Compound & Symmetry & System & Theory & Result \\
\hline
1T-tin diselenide & - & biaxially strained by -1.5% in the (0001) plane & rev-vdW-DF2 & lowest zone-center optical phonon frequency (negative if imaginary) 118.6 cm⁻¹ \\
Ga4TeSe2S & P3m1 & - & r2SCAN+D4 & lowest zone-center optical phonon frequency (negative if imaginary) 17.88 cm⁻¹ \\
rock-salt zirconium nitride & - & +1% [111] uniaxial strain & PET-OMat-S (machine-learned potential) & lowest zone-center optical phonon frequency (negative if imaginary) 457.6 cm⁻¹ \\
Sr2LaTaO6 & Pmm2 & - & SevenNet-l3i5 (machine-learned potential) & lowest zone-center optical phonon frequency (negative if imaginary) -30.97 cm⁻¹ \\
Zn$_3$Pt$_3$As$_2$ & Pmm2, #25 & - & PET-OMat-S (machine-learned potential) & lowest zone-center optical phonon frequency (negative if imaginary) -60.46 cm⁻¹ \\
thallium bismuth selenide (TlBiSe$_2$) & R-3m, #166 & - & SevenNet-l3i5 (machine-learned potential) & lowest zone-center optical phonon frequency (negative if imaginary) 38.09 cm⁻¹ \\
WTiLi$_2$O$_6$ & R3, #146 & - & PW91 & lowest zone-center optical phonon frequency (negative if imaginary) 176.6 cm⁻¹ \\
Sn$_2$NiPtTi$_2$ & R3m, #160 & - & MACE-MPA-0 (machine-learned potential) & lowest zone-center optical phonon frequency (negative if imaginary) 85.60 cm⁻¹ \\
fluorite-type platinum dialuminide & Fm-3m, #225 & biaxially strained by -2% in the (001) plane & MEAM (force field) & lowest zone-center optical phonon frequency (negative if imaginary) 167.9 cm⁻¹ \\
ZnMg$_2$Cl$_6$ & C2/m, #12 & biaxially strained by -2% in the (001) plane & PBE+D3(BJ) & lowest zone-center optical phonon frequency (negative if imaginary) 88.90 cm⁻¹; orientationally averaged electronic relative permittivity ε$_r$,∞ 3.133; n$_∞$ (orientational average) 1.770 \\
2H delafossite silver indium oxide & - & biaxially strained by -2% in the (0001) plane & LDA & lowest zone-center optical phonon frequency (negative if imaginary) 22.95 cm⁻¹ \\
CuPt-type GaInP$_2$ & - & at a pressure of 1.5 GPa & PET-OMat-S+D3(BJ) (machine-learned potential) & lowest zone-center optical phonon frequency (negative if imaginary) 50.55 cm⁻¹ \\